Simulation summary

Ir(MeCp)(cod)/purge/H2O/purge thermal ALD cycle for Ir growth on Ir(211), doses: 10 Pa for 2 s then 100 Pa for 10 s, with 5 s purges, cod: 1,5-cyclooctadiene; a mean-field microkinetic model on RPBE//rev-vdW-DF2 (worse than guessing on published processes) (remark: this model missed its lab check; every site acts as a step edge in the model; the precursor already loosens a ligand as it lands; the model has no sink for the precursor's carbon, so any that stays limits growth; self-limited growth); net growth per cycle of iridium at a deposition temperature of 300 °C 0.71 atoms/nm²; net growth per cycle of iridium at a deposition temperature of 400 °C 0.62 atoms/nm²